First-principles data

DFT-PBEsol run on NbTi (Pm-3m, No. 221), (110)-oriented surface, slab thickness = 13.7 Å finished: surface energy per unit area = 2.0 J m⁻²
DFT-PBEsol run on ScAsSe (Pnma, No. 62), (001)-oriented surface, slab thickness = 13.6 Å finished: surface energy per unit area = 0.8 J m⁻²
hybrid DFT (HSE06) run on MgLaPd (P-62m), (10-10) surface, 13.2 Å film (remark: doubtful: it includes the strain energy of another functional's geometry) finished: surface energy per unit area = 1.0 J m⁻²
DFT (r2SCAN) run on BiSn2Cu3 (P63/mmc, No. 194), (10-10)-oriented surface, slab thickness = 7.3 Å finished: workfunction = 4.4 eV
DFT-PBEsol run on CoMn2Sb (F-43m, No. 216), neutral Mn antisite on the Co site, 32 atoms per supercell, pure elements as reference (remark: doubtful) finished: E_form = 0.1 eV
hybrid DFT (HSE06) run on Pd4Pt5Rh (P4/mmm, No. 123), (110)-oriented surface, slab thickness = 5.8 Å finished: computed bandgap = 0.0 eV
hybrid DFT (HSE06) run on Ti5C3P2 (R-3m, No. 166) finished: DOS within ~0.4 eV of E_F = 0.321 states/eV per atom
DFT (LDA) run on chalcopyrite CuBS2, Pb substitutional on Cu, 1 of 8 replaced (remark: doubtful: it includes the strain energy of another functional's geometry) finished: energy of substitution = 4.6 eV
DFT-PBEsol run on ordered NaTa0.25Nb0.75Se1.5Te0.5 (Cm, No. 8) (remark: doubtful) finished: direction-averaged hole mass m_h (harmonic mean) = 0.766 m0
BEEF-vdW run on Cu6SnO8 (Fm-3m), neutral Sn-on-Cu antisite, 30-atom cell, from the pure elements (remark: doubtful: it includes the strain energy of another functional's geometry) finished: E_form = -0.4 eV
HSE03 run on NaSi6 (Cmcm) finished: V/N = 19 Å³ per atom
r²SCAN+rVV10 run on TiPb3O5 (P21, No. 4), Sb substitutional on Pb (site 2 of 3), 1 of 12 replaced finished: computed largest eigenvalue gap in the neighborhood of the Fermi level = 2.818 eV, computed energy gap between occupied and unoccupied states = 0.000 eV
DFT (r2SCAN) run on PbY7N8 (Fmmm, No. 69), short dopant–dopant distance (remark: doubtful) finished: pair interaction energy (negative = attractive) = -0.016 eV
hybrid DFT (HSE06) run on Al3Rh2Ti (P4/mmm, No. 123), (110)-oriented surface, slab thickness = 8.3 Å finished: computed bandgap = 0.0 eV
EAM (force field) run on Cu7Ni2 (P-31m, No. 162), (10-10)-oriented surface, slab thickness = 7.5 Å finished: surface energy per unit area = 2.4 J m⁻²
DFT (r2SCAN) run on ZnAuMg6 (I4/mmm, No. 139), (100)-oriented surface, slab thickness = 4.6 Å finished: workfunction = 4.0 eV
hybrid DFT (HSE06) run on SnCdAg2S3Se (Cm, No. 8) finished: ΔH_f = -0.4 eV atom⁻¹
DFT (r2SCAN) run on Ga2BAs3 (I-4m2) finished: cell parameter a = 3.774 angstrom, length of lattice vector c = 16.44 angstrom
DFT-PBEsol run on ordered Sn0.2Ge0.8Se0.8Te0.2 (Cm, No. 8), neutral Ge vacancy (site 3 of 4), 30-site supercell finished: mean outward NN displacement Δr around the defect = 0.070 angstrom, displacement d_max of the most displaced host atom = 0.194 angstrom
DFT (r2SCAN) run on NiZrSi (Imm2, No. 44), neutral interstitial Zr, 24-site supercell finished: displacement d_max of the most displaced host atom = 1.660 angstrom
DFT (r2SCAN) run on Ca4Sn2N (I41/amd) finished: V/N = 25 Å³ per atom
DFT-PBEsol run on InGa3N4 (R3m), neutral Ga vacancy (site 1 of 3), 32-atom cell (remark: doubtful: the moment doesn't fit the electron count, so bands are partly filled on this k-mesh) finished: total magnetic moment per cell = 2.747 μ_B, largest atomic spin magnetic moment = 0.439 μ_B
WC run on Zn2MgSrSi2 (P-3m1, No. 164), (11-20)-oriented surface, slab thickness = 6.3 Å finished: DOS within ~0.2 eV of E_F = 0.537 states/eV per atom
MACE-MPA-0 (machine-learned potential) run on Co2Pt (Pnma), neutral Co-on-Pt antisite, 24-atom cell, Co-rich finished: E_form = 0.1 eV
hybrid DFT (HSE06) run on TaRhCu4 (F-43m), Pd substituting for Cu, 6.25% Pd finished: DOS within ~0.4 eV of E_F = 0.313 states/eV per atom
DFT (r2SCAN) run on ReMoS3Se (P2/m, No. 10), two-dimensional crystal, 3-layer stack finished: DOS within ~0.2 eV of E_F = 0.485 states/eV per atom
DFT (r2SCAN) run on Ga2Ag4LaCa5 (P4/mmm, No. 123), intermediate pair finished: DOS within ~0.4 eV of E_F = 0.649 states/eV per atom
PBEsol+U run on AlDy (Pm-3m, No. 221) finished: DOS within ~0.2 eV of E_F = 4.343 states/eV per atom, avg. Fermi velocity v_F = 0.759 10⁵ m/s, degree of spin polarisation around E_F = -91.82 %, largest atomic spin magnetic moment = 4.836 μ_B
HSE06+D3(BJ) run on SnPtS2Te2 (Pm), neutral Te interstitial, 24-atom cell, from the pure elements (remark: doubtful: it includes the strain energy of another functional's geometry) finished: E_form = 1.7 eV
SevenNet-0 (machine-learned potential) run on MnZn2PN4 (Fmm2, No. 42), In substitutional on Zn, 1 of 8 replaced finished: energy of substitution = 0.6 eV
r²SCAN+rVV10 run on NiMg5 (P4/mmm, No. 123), (110)-oriented surface, slab thickness = 4.4 Å finished: surface energy per unit area = 1.0 J m⁻²
DFT-PBEsol run on NaIrPb2O6 (R3), In substituting for Pb (site 1 of 2), 1 in 6 finished: energy of substitution = -0.8 eV